First-principles data

We ran DD-r²SCAN on substitutional nitrogen on the oxygen site adjacent to an interstitial hydrogen atom in c-In₂O₃ (overall spin moment 1 μB when the defect charge is +1, 0 μB when it is 0, metastable arrangement when it is +1) (remark: one charge is never the lowest (negative U); the host also self-traps holes; such barriers missed their lab check, and real ones can be far lower) and found that its classical barrier for hole capture at charge state 0 (configuration-coordinate diagram) is 0.10 eV and its non-radiative hole-capture barrier by Marcus theory, starting from charge state 0 is 0.03 eV.